First-principles data

harmonic transition-state theory on RPBE//rev-vdW-DF2 gives Al(CH2CHCH2)(CH3)(ads) → Al(CH3)(ads) + CH2CHCH2(ads) on mixed-terminated (Al/Ni) NiAl(110) (remark: no saddle was found on the path) a log10 of the forward rate constant in s⁻¹ (200 °C) of 7.7, a log10 of the forward rate constant in s⁻¹ (300 °C) of 8.6, a log10 of the forward rate constant in s⁻¹ (400 °C) of 9.2 and a log10 of the backward rate constant in s⁻¹ (300 °C, per site at unit coverages) of 9.4.